Simulation summary

With PW6B95-D3(BJ)//ωB97X-D3(BJ), we obtain for the ligand-exchange pathway from In(CH3)3 + Al(C2H5)3 to In(C2H5)(CH3)2 + Al(C2H5)2(CH3) in the gas phase (remark: not checked against measurements) a ΔH of reaction at 298 K of -2.2 kJ mol⁻¹. With CCSD(T)//PBE0-D3(BJ), we obtain for the gas-phase reaction CH3CH(CH3)NC(CH3)NC(CH3)CH3 → CH3C(CH3)NC(CH3)N + CH3CHCH3 (remark: not checked against measurements) a molar reaction enthalpy at 298 K of 323.7 kJ mol⁻¹. Calculations on the gas-phase reaction GeMe3(iPr) → GeHMe3 + propene with ωB97M(2)//PBE0-D3(BJ) (remark: not checked against measurements) yield an enthalpy change of the reaction at 298 K of 106.0 kJ mol⁻¹. Calculations on the gas-phase reaction MoO2Cl2 → MoO2Cl + Cl with rev-vdW-DF2//PBE0-D3(BJ) yield a molar reaction enthalpy at 298 K of 431.5 kJ mol⁻¹. Calculations on the gas-phase reaction GeMe3(OiPr) → GeMe3(OH) + propene with r²SCAN-D4//PBE0-D3(BJ) (remark: not checked against measurements) yield an enthalpy change of the reaction at 298 K of 64.7 kJ mol⁻¹. With rev-vdW-DF2//PBE0-D3(BJ), we obtain for the gas-phase reaction Ru(CH2CHCH2)2(cod) → Ru(cod) + CH2CHCH2CH2CHCH2 (cod: 1,5-cyclooctadiene) (remark: not checked against measurements) a molar reaction enthalpy at 298 K of 285.2 kJ mol⁻¹. With PBE0-D3(BJ)//ωB97X-D3(BJ), we obtain for the gas-phase oxidative addition of HCl to Ru(CH2CHCHCH2)(CO)2 to form RuH(CH2CHCHCH2)Cl(CO)2 (remark: the same calculation in ωB97M-V missed its lab check on transition metals' reaction enthalpies; a species has a lower, rearranged form; the path may end in a higher isomer of the product) a ΔH of reaction at 298 K of -91.8 kJ mol⁻¹. Calculations on the gas-phase reaction CH3CH(CH3)NCHCHNC(CH2)CH3 → CH3C(CH2)NCHCHNC(CH3)CH3 + H with optB88-vdW//PBE0-D3(BJ) (remark: not checked against measurements) yield a molar reaction enthalpy at 298 K of 295.6 kJ mol⁻¹. With r²SCAN-D4//ωB97X-D3(BJ), we obtain for the ligand-exchange pathway from AlF3 + SiH2Cl2 to AlHF2 + SiHCl2F in the gas phase (remark: not checked against measurements) a ΔH of reaction at 298 K of 21.5 kJ mol⁻¹. Calculations on the gas-phase reaction Al(CH3)Cl2 → Al(CH3)Cl + Cl with r²SCAN+rVV10//PBE0-D3(BJ) (remark: not checked against measurements) yield a molar reaction enthalpy at 298 K of 489.4 kJ mol⁻¹. With ωB97M(2)//PBE0-D3(BJ), we obtain for the gas-phase reaction CoHI → Co + HI (remark: not checked against measurements; spin-orbit coupling is treated only roughly) an enthalpy change of the reaction at 298 K of 205.5 kJ mol⁻¹. Calculations on the gas-phase reaction WHBr4 → WBr3 + HBr with r²SCAN-D4//PBE0-D3(BJ) (remark: not checked against measurements) yield an enthalpy change of the reaction at 298 K of 161.8 kJ mol⁻¹. Calculations on the gas-phase reaction Ir(MeCp)(cod) → Ir(cyclo[CH2CH2CHCHCH2CHCHCH])(MeCp) + H (cod: 1,5-cyclooctadiene) with rev-vdW-DF2//PBE0-D3(BJ) (remark: not checked against measurements) yield a molar reaction enthalpy at 298 K of 371.3 kJ mol⁻¹. With PW6B95-D3(BJ)//ωB97X-D3(BJ), we obtain for the gas-phase reaction HfCl4 + SiH3OH → Hf(OSiH3)Cl3 + HCl (second reactant: a molecular model of a lone silanol, in its smallest model; surface modeled: silica) (remark: not checked against measurements) a ΔH of reaction at 298 K of -13.6 kJ mol⁻¹. Calculations on the gas-phase ligand exchange InF3 + AlH3 → InHF2 + AlH2F with PW6B95-D3(BJ)//ωB97X-D3(BJ) (remark: not checked against measurements) yield a ΔH of reaction at 298 K of -173.5 kJ mol⁻¹. Calculations on the gas-phase reaction TaCl5 + H2O → TaCl4(OH) + HCl with CCSD(T)//PBE0-D3(BJ) (remark: not checked against measurements) yield an enthalpy change of the reaction at 298 K of -9.3 kJ mol⁻¹. Calculations on the gas-phase reaction AlF3 + NH3 → AlF2(NH2) + HF with ωB97M(2)//PBE0-D3(BJ) (remark: not checked against measurements) yield an enthalpy change of the reaction at 298 K of 73.0 kJ mol⁻¹. With CCSD(T)//PBE0-D3(BJ), we obtain for the gas-phase reaction NO → N + O (remark: not checked against measurements) a molar reaction enthalpy at 298 K of 611.5 kJ mol⁻¹. With ωB97M-V//ωB97X-D3(BJ), we obtain for the gas-phase reaction MoO2Cl2 + C6H5OH → MoO(OC6H5)(OH)Cl2 (second reactant: a molecular model of a phenolic hydroxyl; surface modeled: an oxidised carbon mask, or a resist) (remark: not checked against measurements) a ΔH of reaction at 298 K of -15.6 kJ mol⁻¹, a Gibbs free energy of reaction at 100 °C and 1 bar of 48.8 kJ mol⁻¹, a Gibbs free energy of reaction at 200 °C and 1 bar of 67.1 kJ mol⁻¹, a Gibbs free energy of reaction at 300 °C and 1 bar of 85.3 kJ mol⁻¹ and a Gibbs free energy of reaction at 400 °C and 1 bar of 103.4 kJ mol⁻¹. With r²SCAN-D4//ωB97X-D3(BJ), we obtain for the ligand-exchange pathway from TiF4 + SiH2Cl2 to TiHF3 + SiHCl2F in the gas phase (remark: not checked against measurements) a ΔH of reaction at 298 K of 64.1 kJ mol⁻¹. Calculations on the gas-phase reaction MoCl5 + Si(NH2)(OSiH3)3 → Mo(NH2)Cl4 + SiCl(OSiH3)3 (second reactant: a molecular model of an amino group on oxide; surface modeled: silicon oxynitride) with ωB97M-V//ωB97X-D3(BJ) (remark: not checked against measurements) yield a ΔH of reaction at 298 K of -56.6 kJ mol⁻¹, a Gibbs free energy of reaction at 100 °C and 1 bar of -56.1 kJ mol⁻¹, a Gibbs free energy of reaction at 200 °C and 1 bar of -55.5 kJ mol⁻¹, a Gibbs free energy of reaction at 300 °C and 1 bar of -54.8 kJ mol⁻¹ and a Gibbs free energy of reaction at 400 °C and 1 bar of -54.0 kJ mol⁻¹. With ωB97M-V//ωB97X-D3(BJ), we obtain for the gas-phase ligand exchange Pt(CH3)2(cod) + AlCl3 → Pt(CH3)(cod)Cl + Al(CH3)Cl2 (cod: 1,5-cyclooctadiene) (remark: not checked against measurements) a ΔH of reaction at 298 K of 15.5 kJ mol⁻¹, a Gibbs free energy of reaction at 100 °C and 1 bar of 7.2 kJ mol⁻¹, a Gibbs free energy of reaction at 200 °C and 1 bar of 5.5 kJ mol⁻¹, a Gibbs free energy of reaction at 300 °C and 1 bar of 3.8 kJ mol⁻¹ and a Gibbs free energy of reaction at 400 °C and 1 bar of 2.2 kJ mol⁻¹. Calculations on the gas-phase reaction BiEt3 → BiHEt2 + C2H4 with ωB97M-V//PBE0-D3(BJ) (remark: not checked against measurements) yield an enthalpy change of the reaction at 298 K of 103.8 kJ mol⁻¹, a ΔGr at 298 K and 1 bar of 55 kJ mol⁻¹, a ΔGr at 500 K and 1 bar of 21 kJ mol⁻¹ and a ΔGr at 700 K and 1 bar of -13 kJ mol⁻¹. Calculations on the gas-phase reaction GaH2(OMe) → GaH3 + HCHO with CCSD(T)//PBE0-D3(BJ) (remark: not checked against measurements) yield an enthalpy change of the reaction at 298 K of 150.5 kJ mol⁻¹. With PBE0-D3(BJ)//ωB97X-D3(BJ), we obtain for the gas-phase oxidative addition Rh(MeCp) + SiH2Cl2 → RhH(SiHCl2)(MeCp) (remark: the same calculation in ωB97M-V missed its lab check on transition metals' reaction enthalpies) a ΔH of reaction at 298 K of -224.6 kJ mol⁻¹. Calculations on the gas-phase reaction SiH3CH2CHCH2 → CH2CCH2 + SiH4 with r²SCAN+rVV10//PBE0-D3(BJ) (remark: not checked against measurements) yield a molar reaction enthalpy at 298 K of 155.1 kJ mol⁻¹. Calculations on the gas-phase reaction SbH2(NHMe) → SbH + MeNH2 with r²SCAN-D4//PBE0-D3(BJ) (remark: not checked against measurements) yield an enthalpy change of the reaction at 298 K of 73.0 kJ mol⁻¹. With CCSD(T)//PBE0-D3(BJ), we obtain for the gas-phase reaction Se(OEt)2 + NH3 → Se(NH2)(OEt) + EtOH (remark: not checked against measurements) an enthalpy change of the reaction at 298 K of -1.2 kJ mol⁻¹. Calculations on the gas-phase reaction Ru(CH2CHCHCH2)(PhEt) → Ru(PhEt) + CH2CHCHCH2 (PhEt: ethylbenzene) with optB88-vdW//PBE0-D3(BJ) (remark: not checked against measurements) yield a molar reaction enthalpy at 298 K of 357.4 kJ mol⁻¹. With ωB97M-V//PBE0-D3(BJ), we obtain for the gas-phase reaction Zn(nPr)Cl → ZnHCl + propene (remark: not checked against measurements) an enthalpy change of the reaction at 298 K of 95.4 kJ mol⁻¹, a ΔGr at 298 K and 1 bar of 52 kJ mol⁻¹, a ΔGr at 500 K and 1 bar of 21 kJ mol⁻¹ and a ΔGr at 700 K and 1 bar of -10 kJ mol⁻¹. Calculations on the gas-phase reaction Mo(NtBu)2H(StBu) → Mo(NtBu)2 + tBuSH with ωB97M-V//PBE0-D3(BJ) (remark: not checked against measurements; a ground state's spin is unsure) yield an enthalpy change of the reaction at 298 K of 286.6 kJ mol⁻¹, a ΔGr at 298 K and 1 bar of 228 kJ mol⁻¹, a ΔGr at 500 K and 1 bar of 184 kJ mol⁻¹ and a ΔGr at 700 K and 1 bar of 142 kJ mol⁻¹. With PBE0-D3(BJ), we obtain for the gas-phase reaction Ru(Me-amd)2(CO)2 + H2 → RuH(Me-amd)(CO)2 + HMe-amd (Me-amd: N,N'-dimethylacetamidinato) (remark: not checked against measurements) an enthalpy change of the reaction at 298 K of 47.5 kJ mol⁻¹ and an entropy change of the reaction at 298 K and 1 bar of 74 J/(mol K).